DFT results

SnSrP, (100)-oriented slab, ~9 Å thick, indexed on the ordered crystal's axes, outermost Sn replaced by Al / DFT (PBEsol) (remark: doubtful) / density of states N(E) averaged over approximately EF ± 0.2 eV 0.275 states/eV per atom
Ge2Sb2Se5, neutral vacancy on the Se sublattice (next to 3 Ge and 3 Sb) in a sheet, 36-atom supercell / r2SCAN meta-GGA / geometric thickness (center to center of the outermost atoms) 13.52 angstrom / average outward displacement of the defect's nearest neighbors -0.043 angstrom / max. displacement of host atoms 0.325 angstrom
Ru2LaAs2 (100) [I4/mmm, tetragonal], film thickness 6.3 Å / r2SCAN meta-GGA / surface energy σ 1.61 J/m2
AlGa2As3 [P2, monoclinic], substitutional Sb on the As site (next to 2 Al and 2 Ga), sublattice concentration 1/12 / HSE06@PBE / calculated largest energy gap near the Fermi level 1.101 eV / calculated energy gap between occupied and unoccupied states 1.101 eV